{"compound": "CsTiO6I", "space_group": "P312", "system": "-3% biaxial (0001) strain at constant perpendicular cell length", "method": "PBEsol", "wavenumber of the lowest-lying optical phonon at the Brillouin zone centre (negative if imaginary) [1/cm]": 60.41, "average high-frequency dielectric constant": 3.658, "polarization-averaged long-wavelength refractive index": 1.913, "signed birefringence (nε − nω)": -0.353}
{"compound": "SrGaSi", "space_group": "I41md", "method": "PET-MAD-S 1.6 (machine-learned potential)", "V/N [Å³ per atom]": 23}
{"compound": "HfZr3S3Se5", "space_group": "P3m1", "method": "MACE-MPA-0+D3(BJ) (machine-learned potential)", "V/N [Å³ per atom]": 23}
{"compound": "Mg2OsRuO8", "space_group": "P2", "method": "PBEsol", "remark": "doubtful", "bulk modulus B [GPa]": 140}